First-principles data

γ-InSe in space group R3m with P on 2% of its Se sites, N(P) = 3.4×10²⁰ cm⁻³, bulk layered crystal, periodic array of neutral dopants, site beside 3 In (in its layer's lower half, along z), at the undoped r2SCAN+rVV10 lattice, site symmetry 3m by r²SCAN+rVV10 (remark: not checked against measurements; another form is close in energy, and other methods may prefer it) => linear lattice strain per dopant density -4.53 Å³, computed change in the band gap from the dopants' lattice strain alone -0.069 eV